Computed values

formula, symmetry, theory, theoretical energy band gap [eV]
HfNNb₂, P4/nmm, r2SCAN-L, 0.00